Calculated properties

When the ligand transfer F* + Si(CH3)4 → CH3* + SiF(CH3)3, which hands CH3 to a top Al atom (originally bonded to 5 F) on α-AlF3(11-20) surface (1.39 nm² cell) is calculated with HSE06-D3(BJ)//r2SCAN+rVV10 (remark: not checked against measurements), the E(most strongly bound state found) − E(separated reactants) is -1.26 eV and the reaction energy from the most stable bound state found to the separated products is 1.43 eV.